{"compound": "barium zinc oxide (BaZnO2)", "space_group": "P3_121", "system": "(10-10)-oriented surface, 11.9 Å film", "method": "vdW-DF-C09", "computed bandgap [eV]": 2.0}
{"compound": "AlGaN2(11-20) slab", "space_group": "P3m1", "system": "9.4 Å film", "method": "HSE06@PBE", "computed bandgap [eV]": 3.7}